Computed values

| Compound | Symmetry | Theory | Compression modulus [GPa] | experimental value |
|---|---|---|---|---|
| Zn2CoTeO6 | #15 | r²SCAN+U | 154 | - |
| MgNiSiO4 olivine | - | r²SCAN+U | 149 | - |
| SrGe4O9 | #150 | r2SCAN | 100 | - |
| Ca2Sc2Pb2O | #139 | r2SCAN | 62 | - |
| iron tetrapolyvanadate | #14 | r²SCAN+U | 43 | - |
| La4BiSe3 | #47 | r2SCAN | 65 | - |
| Rb2Cd3In | Pmma | r2SCAN | 18 | - |
| GdBiTe | P4/nmm | r2SCAN | 60 | - |
| Sc2Mo | #129 | PBEsol | 81 | - |
| Tl3P11 | #8 | r2SCAN | 20 | - |
| Y4Pd3Ga16 | P4/mmm | PBEsol | 93 | - |
| Be4Te3Se | #121 | r²SCAN+rVV10 | 65 | - |
| platinous sulfide | #84 | r2SCAN | 159 | - |
| Ag2ZnGeS4 | I-42m | r²SCAN+rVV10 | 70 | - |
| CsAgNpS3 | #63 | r²SCAN+rVV10 | 37 | - |
| GdCo3B2 | P6/mmm | r2SCAN | 203 | - |
| Fe2Pd | Fd-3m | r2SCAN | 173 | - |
| NbCuGe | Pnma | r2SCAN | 177 | - |
| Rh3Te8 | #148 | r²SCAN+rVV10 | 72 | - |
| rubidium monogermanide | #142 | r2SCAN | 16 | - |
| D03 Ta3W | - | r2SCAN | 229 | - |
| Ca4Au5Ge3 | #8 | r2SCAN | 76 | - |
| Rb2CuBr5 | #123 | r²SCAN+rVV10 | 17 | - |
| D019 MgCd3 | - | r2SCAN | 54 | bulk modulus = 40.1 GPa (Voigt average from measured stiffnesses) |
| Mg3Au2In | P-3m1 | r2SCAN | 77 | - |
| MgAl2O4 | Imma | r2SCAN | 211 | MgAl2O4 (spinel, Fd-3m): bulk modulus = 196 GPa (from single-crystal elastic constants) |
| Li2Mn2Si2O7 | #40 | r²SCAN+U+rVV10 | 107 | - |
| lanthanum silver oxysulfide | #129 | r2SCAN | 79 | - |
| SmMn2 | #63 | r2SCAN | 51 | - |
| MgZr3Tc2 | #123 | r2SCAN | 101 | - |
| SrMgAg2 | #62 | r2SCAN | 39 | - |
| AgHg2BS4 | #31 | r²SCAN+rVV10 | 71 | - |